DFT results

Task: estimate the DFT (r2SCAN) result for a (22-1)-oriented surface of N3 P1 Zr1 (C2/c) (outermost layer 2 N, subsurface N, from the bulk band edges).
Answer: electron affinity 4.04 eV